Calculated properties

According to DFT (r2SCAN), an ordinary Hf–O bond near the interface between the HfO2 film and the GaAs(110) surface (1.8 Å into the amorphous HfO2 from interface 1, the upper (110) face of GaAs against HfO2, total charge 0, reaction: Hf-O + H2 → Hf-H + H-O) (remark: one path at one site in one model; not checked against measurements) has an energy of the transition state relative to the neutral site alone and H2 in the gas of 1.54 eV.